First-principles data

N_O defect in a-In-Ga-Zn-O with a cation ratio of In:Ga:Zn = 1:1:4, O site originally coordinated by two Zn (1.97, 1.97 Å) and two In (2.08, 2.48 Å), Fermi level at the CBM, relative to ½N2 and ½O2; DD-PBE0 (remark: a learned potential made the glass; not checked against measurements, and a related check on crystals missed; a single hole may be bound too weakly; one site in one model); formation energy in charge state 0 4.75 eV
vacant O site near the interface of SiO2 on Si3N4, at a depth of 1.4 Å in amorphous SiO2 from interface 2, 2-fold coordinated by Si, EF = E_VBM of a-Si3N4, relative to molecular O2; r²SCAN (remark: one site in one model; not checked against measurements); defect formation energy in charge state +2 6.42 eV; defect formation energy in charge state +1 6.38 eV
tetragonal tungsten silicide [I4/mmm], neutral V_Si defect, Δμi ≤ 0 and vacancy E_f ≥ 0 as the only bounds on the rich limits, no limits from other compounds; r²SCAN (remark: not checked against measurements; may not be converged with the cell's size); formation energy in the W-rich limit 1.56 eV; formation energy in the Si-rich limit 2.03 eV
CH2CHCH2O(ads) on Cu(111); RPBE//rev-vdW-DF2 (remark: the same calculation in rev-vdW-DF2 missed its lab check); formation energy relative to CH4(g), H2O(g) and H2(g) 4.87 eV
Co(iPr-amd) adsorbed on Co(0001), iPr-amd: N,N'-diisopropylacetamidinate; r²SCAN+rVV10//rev-vdW-DF2 (remark: the same calculation in rev-vdW-DF2 missed its lab check); formation energy referenced to solid Co and gas-phase CH4, NH3 and H2 6.85 eV
Al(CH3)2ClF on Al-terminated Al3Ti(110); optB88-vdW//rev-vdW-DF2 (remark: the same calculation in rev-vdW-DF2 missed its lab check); ΔE_form, energy zero set by solid Al and CH4, HCl, HF and H2 gases -3.41 eV
surface-bound CH2CHCHC on (210)-oriented TiSi (silicon termination, axial lengths b < c < a); rev-vdW-DF2 (remark: this method missed its lab check); formation energy (reference species: CH4(g), H2(g)) 4.09 eV
V_Si near the fully strained Si0.75Ge0.25/Si(001) heterointerface, 7.5 Å into the Si from interface 1, at a site bonded to 4 Si, Fermi level at the VBM of Si0.75Ge0.25, against Si; HISS (remark: one site in one model; not checked against measurements); defect formation energy in charge state +2 4.74 eV; defect formation energy in charge state +1 4.65 eV; defect formation energy in charge state 0 4.84 eV; defect formation energy in charge state -1 5.45 eV; defect formation energy in charge state -2 6.39 eV
Cl on O's site in amorphous In-Ga-Zn oxide (In:Ga:Zn = 1:3:6), at an O site originally bonded to Ga at 1.85 Å, Zn at 1.96 Å, Zn at 2.05 Å, In at 2.63 Å, Fermi level at the conduction band minimum, against ½Cl2 and ½O2; HSE (remark: a learned potential made the glass; not checked against measurements; one site in one model); formation energy in charge state +1 1.90 eV; formation energy in charge state -1 3.25 eV
N_O defect in a-In-Ga-Zn-O with a cation ratio of In:Ga:Zn = 3:2:1, O site originally coordinated by two Ga (1.85, 1.97 Å) and two In (2.25, 2.63 Å), Fermi level at the CBM, relative to ½N2 and ½O2; HSE (remark: a learned potential made the glass; not checked against measurements, and a related check on crystals missed; one site in one model; includes a lasting rearrangement of the glass); formation energy in charge state -1 3.29 eV
CHCHCCHCH adsorbed on Si-terminated HfSi(210) (axes b < c < a); rev-vdW-DF2 (remark: this method missed its lab check); formation energy (reference species: CH4(g), H2(g)) 5.06 eV
an O vacancy near the interface of amorphous HfO2 on amorphous Al2O3, 4.2 Å into the amorphous Al2O3 from interface 2, at a site bonded to 3 Al, Fermi level at the VBM of amorphous HfO2, against O2 molecules; HISS (remark: one site in one model; not checked against measurements); defect formation energy in charge state +1 3.02 eV; defect formation energy in charge state 0 6.72 eV
low-density a-InGaZnO4 (4.75 g/cm³) with interstitial O, at a site where it rests at charge 0 as a peroxide ion, with O bonded to Ga at 1.90 Å, Ga at 1.95 Å, and O bonded to Zn at 2.07 Å, In at 2.33 Å, Fermi level at the conduction band minimum, against ½O2; DD-PBE0 (remark: a learned potential made the glass; not checked against measurements, and a related check on crystals missed; a single hole may be bound too weakly; one site in one model); formation energy in charge state -1 -0.57 eV
adsorbed CCHCHCHC on silicon-terminated MoSi2(10-11) (hexagonal polymorph); RPBE//rev-vdW-DF2 (remark: the same calculation in rev-vdW-DF2 missed its lab check); formation energy (reference species: CH4(g), H2(g)) 7.14 eV
CHCHCHCHCH on Si-terminated TaSi2(10-12); optB88-vdW//rev-vdW-DF2 (remark: the same calculation in rev-vdW-DF2 missed its lab check); formation energy (reference species: CH4(g), H2(g)) 4.97 eV
SiH3 adsorbed on Ni/Si-terminated NiSi(111) precovered with 0.6 iPr-dad per nm², 1.54 nm² cell, iPr-dad: 1,4-diisopropyl-1,4-diazabutadiene; RPBE//rev-vdW-DF2 (remark: the same calculation in rev-vdW-DF2 missed its lab check on clean surfaces); formation energy (reference species: SiH4(g), H2(g)) -0.54 eV
Mo(CH2CHCH2)(CO)2 adsorbed on Mo(111); rev-vdW-DF2 (remark: this method missed its lab check); formation energy referenced to solid Mo and gas-phase CH4, H2O and H2 3.02 eV
an O vacancy near the interface of amorphous HfO2 on amorphous InGaZn4O7, 2.9 Å into the amorphous InGaZn4O7 from interface 2, at a site bonded to 1 Ga + 3 Zn, Fermi level at the VBM of amorphous InGaZn4O7, against O2 molecules; HISS (remark: one site in one model; a lower structure may be missing; not checked against measurements); defect formation energy in charge state +2 -3.08 eV
Al(CH3)Cl* on Al/Sc-terminated Al3Sc(111); RPBE//rev-vdW-DF2 (remark: the same calculation in rev-vdW-DF2 missed its lab check); formation energy referenced to solid Al and gas-phase CH4, HCl and H2 -1.11 eV
Cp adsorbed on Si-terminated C54-TiSi2(111) precovered with 8.8 Si per nm², 1.36 nm² surface supercell; optB88-vdW//rev-vdW-DF2 (remark: the same calculation in rev-vdW-DF2 missed its lab check on clean surfaces); formation energy (reference species: CH4(g), H2(g)) 5.45 eV; adsorption energy difference from the bare surface (positive if weaker) 0.31 eV
H* on Rh(111) with 9.9 pre-adsorbed Si* per nm², 1.01 nm² surface supercell; RPBE//rev-vdW-DF2 (remark: the same calculation in rev-vdW-DF2 missed its lab check on clean surfaces); formation energy relative to H2(g) -0.39 eV; adsorption energy difference from the bare surface (positive if weaker) -0.02 eV
IrH(PF3) on the Si-terminated IrSi(011) surface (axes b < a < c); rev-vdW-DF2 (remark: this method missed its lab check); formation energy referenced to solid Ir and gas-phase HF, PH3 and H2 -3.13 eV
CH3C(O)CHC(CH2)O(ads) on Ru(10-15); RPBE//rev-vdW-DF2 (remark: the same calculation in rev-vdW-DF2 missed its lab check); formation energy relative to CH4(g), H2O(g) and H2(g) 5.83 eV
Al(CH3)3Cl on Al-terminated RuAl(100); r²SCAN+rVV10//rev-vdW-DF2 (remark: the same calculation in rev-vdW-DF2 missed its lab check; an adsorbate has partly split); formation energy referenced to solid Al and gas-phase CH4, HCl and H2 -1.43 eV